DFT results

Ru₃NdB₂ (#191) was studied in DFT (r2SCAN) (remark: 4f moments left out), where its net magnetic moment μ equals 0.00 μB per atom. The (221) face of Hf₄O (#64) was studied in DFT (r2SCAN), where its specific surface energy equals 2.01 J/m². CuPt₂Zr (#123) was studied in DFT (r2SCAN), where its shear modulus equals 49 GPa and its Young's modulus (Y) equals 136 GPa. Within r2SCAN+rVV10, B2 RhY (#221) is found to have a shear modulus of 36 GPa and a Young's modulus (Y) of 99 GPa. Within r2SCAN+rVV10, the (111) face of AuSe₄S₂Br₂ (#2) is found to have a work function φ of 4.97 eV. Cu₂Se₃ (#43) was studied in HSE06+D3, where its ΔHf equals 0.02 eV/atom. NiCu₂O₃ (#139) was studied in DFT (r2SCAN), where its ΔHf equals -0.77 eV/atom. CaNi2Al (P63/mmc) was studied in DFT (r2SCAN), where its ΔHf equals -0.36 eV/atom. MnNiO₂F₂ (#13) was studied in r2SCAN+U, where its theoretical band gap equals 2.26 eV. Within G0W0@r2SCAN, ReSr₃N₄ (#42) is found to have a G0W0 electron lifetime at 2 eV of 1.4 fs, an inelastic mean free path of electrons at 2 eV from one-shot GW of 0.4 nm and an inelastic mean free path of electrons at 5 eV from one-shot GW of 0.3 nm. When ZnCO3 (R-3c) is measured, the bulk modulus is 124 GPa. smithsonite (zinc carbonate) (#167) was studied in DFT (r2SCAN), where its K0 equals 136 GPa. Within DFT (r2SCAN), the (10-1) surface of Ti5Os (C2/m) is found to have a work function φ of 3.35 eV. AsSe₂ (#5) was studied in AMSET without the carriers' screening of phonons (r2SCAN's bands fitted to HSE06's, with spin-orbit coupling), where its relative contribution of polar optical phonons to electron scattering in the pure crystal at 600 K equals 75 %, its ratio of the maximum n-type power factor along the best axis to the worst-axis power factor at the same carrier concentration (AMSET, 600 K) equals 1.7, its maximum n-type power factor along the best axis at 600 K (AMSET) equals 19.7 μW/(cm K²), its electron conductivity σn at 600 K (10¹⁹ electrons/cm³, AMSET) equals 18 S/cm and its μe (n = 10¹⁹ cm⁻³, 600 K, AMSET) equals 11 cm² V⁻¹ s⁻¹. PdBa₄O₆ (#167) was studied in perturbation theory (r2SCAN), where its ε∞ (AMSET input) equals 4.8. Within DFT (r2SCAN), BiRhS (P213) is found to have a cell volume per atom of 19.7 Å^3/atom. Cd4BeTe5 (I-4) (temperature: 300, grain: 20, mass of: Be, mass: 112.4) was studied in Boltzmann equation in r2SCAN, with Be's mass set to 112.4, where its mean phonon thermal conductivity κph for 20 nm grains at 300 K from the Boltzmann transport equation with r2SCAN force constants and an altered mass for one atomic species equals 1.04 W/m-K.